DFT results

ordered Sn0.5Si0.5O2 (Cmmm, No. 65), [100]–[010] shear strain: +2.25%
functional: PET-OMat-S (machine-learned potential)
E_strained − E_unstrained: 1.049 meV per atom
shear stress: 1.509 GPa

TaMoCo3Ni3 (Pm, No. 6), -1.5% biaxial strain parallel to (001)
functional: PET-OMat-S (machine-learned potential)
E_strained − E_unstrained: 7.462 meV per atom
average of the two in-plane principal stresses (tension taken as positive): -6.810 GPa